Simulation summary

[MS2] CaZn2 (Imma): elastic constant C33 = 73.7 GPa, elastic constant C44 = 26.6 GPa, elastic constant C66 = 19.4 GPa